## Gd5Y11O24(-311) [P1, No. 1], terminated by 3 O, with 3 O, 3 O, 3 O and Gd3Y3 beneath, from the bulk band edges
r2SCAN results
CBM depth below vacuum: 1.6 eV

## BaGa(BO3)F2 [P63/m], (0001) surface, ending in F over Ba, from the bulk band edges
HSE06 results
CBM depth below vacuum: 0.1 eV